DFT results

We ran MACE-MPA-0 (machine-learned potential) on MnRe3Al2 in Amm2, orthorhombic and found that its shear modulus (VRH average) is 109.8 GPa, its modulus of elasticity (Hill average) is 283.4 GPa, its maximum zone-centre vibrational frequency of the computational cell is 281.7 cm-1, its mixing energy relative to Mn2Al and Re2Al in the I4/mmm structure is 16.02 meV atom⁻¹, its Poisson's ratio (Hill) is 0.290 and its speed of sound (longitudinal, polycrystalline) is 5.278 km/s.

When a (001) film of NiFe2Se4 (about 10 Å thick, with S for the outermost Se) is calculated with PBEsol+DMFT, the long-time d-shell moment in the paramagnet (maximum over sites) is 1.753 μ_B, the max. instantaneous d moment is 2.337 μ_B and the ratio of the quasiparticle effective mass to the band mass is 2.522.

When Ca4N2ClI in R-3m, rhombohedral is calculated with HSE06, the computed largest spacing between adjacent energy levels near the Fermi level is 3.380 eV and the computed electronic gap between occupied and empty levels is 3.380 eV.

When the (0 1 0) face of WMoGeSi3 in Cmcm, orthorhombic (4.0 Å film) is calculated with GAM, the vacuum work function is 4.46 eV.

We ran SOGGA on Nb substituting for Ta in Ba3Ta2O7 in I4/mmm (1 in 4) and found that its DOS within ~0.4 eV of E_F is 0.253 states/eV per atom.

We ran r2SCAN on a gadolinium substitutional (GdRu) in Ru (1 in 36) and found that its DOS within ~0.4 eV of E_F is 0.838 states/eV per atom, its spin polarization near E_F is -0.23 %, its net μ_spin per cell is 7.034 μ_B and its maximum local spin moment is 7.023 μ_B.

When Ga7P2Sb5 in Cm is calculated with HSE06, the computed electronic gap between occupied and empty levels is 0.000 eV.

We ran PET-OMat-S (machine-learned potential) on the (0001) surface of FeRh4Si2 in R-3m (19.9 Å film) and found that its surface energy γ is 1.70 J m⁻².